First-principles data

compound; system; method; calculated band-gap energy [eV]
lithium niobite (LiNbO2); -2% uniaxial strain parallel to [11-20]; evGW@r2SCAN; 2.61